First-principles data

hydroxylated (-111) facet of m-HfO2 bearing 2.3 terminal and 2.3 bridging OH groups plus 2.3 adsorbed H2O per nm², reacted Hf(NMe2)4 (split into C6H19HfN3 (with H from the slab, on Hf and O) and C2H7N (with H from the slab, with no bond to the surface)), coverage 0.76 × 10¹⁴ cm⁻² / r2SCAN on r2SCAN+rVV10 geometries (remark: other products may be lower) / vacuum-level shift upon adsorption (vs. the adsorbate-free surface): -0.95 eV